Computed values

rhenium diffusion along the Σ11 (113)[1-10] symmetric tilt grain boundary in face-centered cubic rhodium
functional: DFT-PBEsol
remark: the same calculation in r2SCAN missed its lab check; not relaxed in its magnetic state
activation energy in the easiest direction minus the bulk's: -1.78 eV
activation energy in the easiest direction minus the bulk's, plus the segregation energy: -1.80 eV

Cl diffusion along the coincidence interface of Rh(111) with Si-terminated 3C-SiC(111), matched at 4:3 surface cells, rotated by 30°, SiC strained by 0.7% and 0.7%
functional: DFT-PBEsol
remark: the same calculation in r2SCAN missed its lab check; an idealized interface; may depend on the cell's width
activation energy in the easiest direction minus the bulk's: -0.56 eV
activation energy in the easiest direction minus the bulk's, plus the segregation energy: -1.48 eV

Cl diffusion along the Σ7 (321)[-111] symmetric tilt grain boundary in fcc Cu
functional: DFT-r2SCAN
remark: this method missed its lab check; may depend on the cell's width
activation energy in the easiest direction minus the bulk's: -0.46 eV
activation energy in the easiest direction minus the bulk's, plus the segregation energy: -1.52 eV

Ru diffusion along the Σ5 (210)[001] symmetric tilt grain boundary in fcc Ir
functional: DFT-PBEsol
remark: the same calculation in r2SCAN missed its lab check; not relaxed in its magnetic state
activation energy in the easiest direction minus the bulk's: -1.87 eV
activation energy in the easiest direction minus the bulk's, plus the segregation energy: -1.89 eV

F diffusion along the Rh(111)/N-terminated WC-type TaN(0001) coincidence interface, 16:13 coincidence cell, rotation angle 13.9°, TaN strained by 1.5% and 1.5%
functional: DFT-PBEsol
remark: the same calculation in r2SCAN missed its lab check; an idealized interface; some host atoms leave their sites in the lowest form; the defect probably lies lower away from the interface
activation energy in the easiest direction minus the bulk's: 0.05 eV
activation energy in the easiest direction minus the bulk's, plus the segregation energy: -1.76 eV